DFT results

Calculations on lithium hexachlorohafnate (Li₂HfCl₆) in R3̄ with r2SCAN+D3(BJ) (remark: doubtful) yield a me* of 2.94 m₀.

With HSE06+D3(BJ), we obtain for 1T-TiS2 in P-3m1 (+1.12% shear strain between [11-20] and [1-100]) a softest optical mode frequency at q = 0 (negative if unstable) of 148.8 cm⁻¹.

Calculations on CsNaZrF₆ in P312 with BEEF-vdW yield a volume of 22.0 Å^3/atom.

Calculations on CaBi₂S₂O₂ in Cm with r²SCAN yield an average distance between O and its 3 nearest neighbours of 2.286 Å and an average distance between S and its 3 nearest neighbours of 2.727 Å.